Calculated properties

ordered Cd0.75Hg0.25S [Cm]; GGA-PBE (remark: doubtful: it includes the strain energy of another functional's geometry); formation energy referenced to the P63mc phases of CdS and HgS: 2.007 meV atom⁻¹